First-principles data

Crystal & Case & Theory & Remark & Result \\
\hline
α-cristobalite SiO2(101) with 4.9 Si-H per nm² & surface Si atom (bonded to H and 3 O; level with the surface's top heavy atom; one of 4 alike) & HSE06 ΔSCF on r2SCAN+rVV10 geometries & its lab check passed, but had no case like this & Si 2p3/2 ionization potential (IP, relative to vacuum, aligned to one experimental line) 108.00 eV; ΔE_B(Si 2p3/2) relative to the substrate line -0.36 eV \\
Si(111) surface with each outermost Si atom capped by one F atom & surface Si atom (bonded to F and 3 Si; 1.6 Å below the surface's top heavy atom; one of 9 alike) & r2SCAN ΔSCF on r2SCAN+rVV10 geometries & an idealized termination & Si 2p3/2 ionization potential (IP, relative to vacuum, aligned to one experimental line) 106.94 eV; ΔE_B(Si 2p3/2) relative to the substrate line 0.95 eV; initial-state contribution to the Si 2p3/2 core-level shift relative to the substrate peak 0.50 eV; final-state component of the Si 2p3/2 CLS (referenced to the substrate line) 0.45 eV \\